{"formula": "TmZrN2", "sg": "R-3m", "xc": "DFT-r2SCAN", "spread of the superconducting gap over the Fermi surface in r2SCAN, with any correction for spin-orbit coupling [%]": 37, "London penetration depth without defects in r2SCAN, with any correction for spin-orbit coupling [nm]": 38, "coherence length without defects in r2SCAN, with any correction for spin-orbit coupling [nm]": 336, "product of λ and the phonons' mean square energy in r2SCAN, with any correction for spin-orbit coupling [meV²]": 966, "logarithmic mean energy of the phonons that couple [meV]": 35.8}
{"formula": "Cs2Te3", "sg": "No. 36", "xc": "HSEsol", "remark": "without LO-TO splitting", "top optical phonon [cm-1]": 176}